First-principles data

Calculations on AlInTe3 (space group No. 9) (at T = 600 K) with r2SCAN+rVV10 yield a frequency below which heat is carried in 100 nm grains (50%) of 29 cm-1 and a frequency below which heat is carried in 100 nm grains (90%) of 62 cm-1. Calculations on T2-Al2MgC2 (at T = 300 K) with r2SCAN yield a frequency below which heat is carried in 100 nm grains (50%) of 190 cm-1 and a frequency below which heat is carried in 100 nm grains (90%) of 423 cm-1. Calculations on DyRbS2 (space group No. 166) (at T = 600 K) with r2SCAN+rVV10 yield a frequency below which heat is carried in 100 nm grains (50%) of 61 cm-1 and a frequency below which heat is carried in 100 nm grains (90%) of 116 cm-1. Calculations on SnScAuS3 (space group No. 63) (at T = 300 K) with r2SCAN yield a frequency below which heat is carried in 100 nm grains (50%) of 121 cm-1 and a frequency below which heat is carried in 100 nm grains (90%) of 221 cm-1. Calculations on AlOF (aluminium oxyfluoride) (space group No. 62) (at T = 300 K) with r2SCAN yield a frequency below which heat is carried in 100 nm grains (50%) of 134 cm-1 and a frequency below which heat is carried in 100 nm grains (90%) of 443 cm-1. Calculations on NbAgCs2S4 (space group No. 70) (at T = 300 K) with r2SCAN+rVV10 yield a frequency below which heat is carried in 100 nm grains (50%) of 30 cm-1 and a frequency below which heat is carried in 100 nm grains (90%) of 111 cm-1. Calculations on UPb2TeO8 (space group No. 14) (at T = 600 K) with r2SCAN yield a frequency below which heat is carried in 100 nm grains (50%) of 48 cm-1 and a frequency below which heat is carried in 100 nm grains (90%) of 418 cm-1. Calculations on NdSBr (space group No. 14) (at T = 300 K) with r2SCAN+rVV10 yield a frequency below which heat is carried in 100 nm grains (50%) of 65 cm-1 and a frequency below which heat is carried in 100 nm grains (90%) of 251 cm-1. With r2SCAN, we obtain for Cu2CaO4 (space group No. 88) (at T = 300 K) a frequency below which heat is carried in 100 nm grains (50%) of 103 cm-1 and a frequency below which heat is carried in 100 nm grains (90%) of 212 cm-1. With r2SCAN, we obtain for rock salt potassium fluoride (at T = 300 K) a frequency below which heat is carried in 100 nm grains (50%) of 99 cm-1 and a frequency below which heat is carried in 100 nm grains (90%) of 157 cm-1. With r2SCAN, we obtain for LaZnSbO (space group P4/nmm) (at 300 K) a frequency below which heat is carried in 100 nm grains (50%) of 64 cm-1 and a frequency below which heat is carried in 100 nm grains (90%) of 321 cm-1. Calculations on FeYSr3O6 (space group No. 167) (at T = 600 K) with r2SCAN+U yield a frequency below which heat is carried in 100 nm grains (50%) of 83 cm-1 and a frequency below which heat is carried in 100 nm grains (90%) of 297 cm-1. With r2SCAN, we obtain for PbSb2O6-type CaSb2O6 (space group P-31m) (at 600 K) a frequency below which heat is carried in 100 nm grains (50%) of 99 cm-1 and a frequency below which heat is carried in 100 nm grains (90%) of 302 cm-1. With r2SCAN+rVV10, we obtain for Ga4InCuTe8 (space group No. 111) (at T = 600 K) a frequency below which heat is carried in 100 nm grains (50%) of 36 cm-1 and a frequency below which heat is carried in 100 nm grains (90%) of 69 cm-1. With r2SCAN, we obtain for zircon-type dysprosium arsenate (at T = 600 K) a frequency below which heat is carried in 100 nm grains (50%) of 76 cm-1 and a frequency below which heat is carried in 100 nm grains (90%) of 256 cm-1. Calculations on marcasite-type ruthenium dinitride (at T = 600 K) with r2SCAN yield a frequency below which heat is carried in 100 nm grains (50%) of 140 cm-1 and a frequency below which heat is carried in 100 nm grains (90%) of 368 cm-1. With r2SCAN+U, we obtain for 12R-CrNaCs2F6 (at T = 300 K) a frequency below which heat is carried in 100 nm grains (50%) of 38 cm-1 and a frequency below which heat is carried in 100 nm grains (90%) of 104 cm-1. Calculations on BiInPt2Ti2 (space group No. 122) (at T = 300 K) with r2SCAN yield a frequency below which heat is carried in 100 nm grains (50%) of 54 cm-1 and a frequency below which heat is carried in 100 nm grains (90%) of 108 cm-1. Calculations on VCuAgO4 (space group No. 62) (at T = 300 K) with r2SCAN yield a frequency below which heat is carried in 100 nm grains (50%) of 53 cm-1 and a frequency below which heat is carried in 100 nm grains (90%) of 282 cm-1. With r2SCAN+rVV10, we obtain for Sn2Bi2Te5 (space group No. 164) (at T = 300 K) a frequency below which heat is carried in 100 nm grains (50%) of 36 cm-1 and a frequency below which heat is carried in 100 nm grains (90%) of 96 cm-1. With r2SCAN, we obtain for Zn3GaRhO6 (space group R3m) (at 300 K) a frequency below which heat is carried in 100 nm grains (50%) of 117 cm-1 and a frequency below which heat is carried in 100 nm grains (90%) of 225 cm-1. Calculations on RhSiTe3 (space group No. 148) (at T = 600 K) with r2SCAN+rVV10 yield a frequency below which heat is carried in 100 nm grains (50%) of 48 cm-1 and a frequency below which heat is carried in 100 nm grains (90%) of 90 cm-1. With r2SCAN, we obtain for MgZn4Se5 (space group P3m1) (at 300 K) a frequency below which heat is carried in 100 nm grains (50%) of 65 cm-1 and a frequency below which heat is carried in 100 nm grains (90%) of 119 cm-1. Calculations on K2Sb4O11 (space group No. 12) (at T = 300 K) with r2SCAN yield a frequency below which heat is carried in 100 nm grains (50%) of 185 cm-1 and a frequency below which heat is carried in 100 nm grains (90%) of 494 cm-1.